Computed values

initially clean TiN(100) after adsorption of 5.6 S atoms per nm², removal of one surface atom as Ti(g), 0.71 nm² cell by r2SCAN+rVV10 (remark: not checked against measurements; a rebuilt layer, which a real surface needn't reach; an upper bound) → lowest removal energy found among the sites, with any ligands supplied by the surface 8.76 eV
one Ta adatom on strained Ru(0001) (ε_xx = ε_yy = +1.5%) by r2SCAN+rVV10 (remark: not checked against measurements) → E_d (hopping, easiest direction) 0.540 eV